Simulation summary

| Formula | Symmetry | System | Functional | S magnetic moment [μ_B] |
|---|---|---|---|---|
| cubic nickel | Fm-3m, no. 225 | S atom adsorption on the (111) surface, step-bound S* with 1 Ni of the edge row in its first shell, 1 S* per 7.3 Å of close-packed B step (triangular microfacet), unreconstructed vicinal (332), 11.3 Å terraces | DFT-PBEsol | 0.2 |